{"formula": "(210)-oriented MnP-type RhAs surface", "xc": "GGA-PBEsol", "E_surf [J m⁻²]": 1.06}